Formula & Space group & System & Theory & Result \\
\hline
BiCaS2I & C2/m, monoclinic & - & an optimally tuned hybrid (PBE-based, with a spin-orbit correction) & computed lowest direct band gap minus fundamental band gap from the optimally tuned hybrid 0.07 eV \\
Zn4Ag7Mg(132) surface & Cmmm, orthorhombic & - & r2SCAN meta-GGA & surface energy 0.98 J m⁻² \\
Cd16CTe16 & C2, monoclinic & without spin polarization & r2SCAN+rVV10 & density 5.75 g/cm³; cohesive energy 2.43 eV/atom \\
Ir4SrB4 & P42/n, tetragonal & - & r2SCAN meta-GGA & shear modulus G 86 GPa; Young's modulus (Y) 230 GPa \\
Zn2Hf4O & C2/m, monoclinic & - & r2SCAN meta-GGA & formation energy from the elements -0.94 eV/atom \\
YInSe3 & R3m & - & optB86b-vdW & density 5.11 g/cm³; ΔE vs. competing phases 31 meV per atom \\
zeta-Zn13Mn & - & - & r2SCAN meta-GGA & net magnetic moment μ 0.00 μB per atom \\
SmIO5 & C2/c & - & r2SCAN+rVV10 & formation energy from the elements -1.65 eV/atom \\